DFT results

Formula  Method  Remark  E_a along the proposed path (from the adsorbed reactant) [eV]  Apparent activation energy along the proposed path, relative to the reactant in the gas phase [eV]
*BHF2 → *BF2 + *H over Mo(111)  r2SCAN+rVV10//rev-vdW-DF2  the same calculation in rev-vdW-DF2 missed its lab check; no saddle was found on the path  0.06  -1.39